First-principles data

compound  symmetry  functional  result
SnZnZr6  Pm-3, no. 200  r²SCAN  computed energy band gap 0.00 eV
PtTaSi  Pnma, no. 62  r²SCAN  net magnetization 0.00 μB/atom
Sn4Pd  Ccce, no. 68  GGA-PBEsol  line resistivity at 8 nm linewidth and 300 K (square cross-section) 40.6 μΩ·cm
LaBi5O9  Cm  G0W0 from r²SCAN (with r²SCAN's spin-orbit coupling added)  computed direct QP gap (G₀W₀+SOC) 2.15 eV; computed offset of the smallest direct gap above the band gap in G0W0 with SOC 0.02 eV